Computed values

LaSc2GaO6 (R3, No. 146) / PBEsol / formation energy: -3.13 eV per atom
marcasite FeTe2 (Pnnm), (010) surface, 9.2 Å film / PBEsol / nearest-neighbor distance averaged over all atoms: 2.495 Å / film thickness measured between the outermost atomic centers: 8.245 Å / smallest interatomic separation: 2.452 Å
Ge4Se3S, arsenic atom occupying a sulfur lattice site (AsS) in a sheet, 1 out of 4 / PBE / ΔE_sub: 1.47 eV
grattarolaite (Fe3PO7) (R3m), neutral Cu interstitial, 33-atom cell, from the pure elements / PBEsol (remark: not the ground state; doubtful) / E_f: 0.64 eV
HfC, (001) film, about 12 Å thick, with Ti for the outermost Hf / PBE / DOS near EF (about ±0.2 eV): 0.178 states/eV per atom
Ti2CuAl (Cmmm, No. 65), neutral copper-site vacancy (VCu), pure-element reservoirs, 32-atom supercell / PBEsol / E_f: 2.11 eV
AlGaI6O18 (P3, No. 143) / r²SCAN (remark: doubtful) / formation energy: -0.80 eV per atom
Ge2Sb4SeTe7 (Cm), sheet, 1 layer / HSE06@PBE (remark: doubtful) / electron affinity χ: 4.67 eV
BiSbIBr5, isolated sheet / LDA (remark: doubtful: it includes the strain energy of another functional's geometry) / enthalpy of mixing from the two-dimensional end members BiSbI6 and BiSbBr6 of the same structure type: 1.654 meV atom⁻¹
InAl2Sb2As (P3m1, No. 156), sulfur atom occupying an antimony lattice site (SSb) (next to 4 Al), 1 out of 8 / PBEsol / a: 4.332 Å / lattice parameter c: 10.44 Å / avg. dopant–NN distance (4 neighbors): 2.502 Å / ΔV_atom/V_atom: -2.057 %
ScAlN2 (P-4m2, No. 115) / LDA / volume: 12.0 Å3/atom
Si4CGe3 (Amm2, No. 38), neutral germanium-site vacancy (VGe) (site 2 of 2), 32-atom host supercell / r²SCAN / DOS near EF (about ±0.4 eV): 0.168 states/eV per atom
Mg5CdO6 (C2/m, No. 12), neutral magnesium-site vacancy (VMg) (site 2 of 3), 36-atom host supercell / LAK / calculated max. energy gap near EF: 3.662 eV / calculated E_LUMO − E_HOMO: 0.000 eV
SnGe3Te4(010) surface (Cm, No. 8), 10.6 Å thick layer / PBEsol / ionisation energy: 4.62 eV
LaYO3 (P-3m1), (11-20) surface, 5.7 Å film / PBEsol / ionisation energy: 3.87 eV
TaNbO4 (Pmmm, No. 47) / rSCAN (remark: doubtful: it includes the strain energy of another functional's geometry) / formation energy: -2.77 eV per atom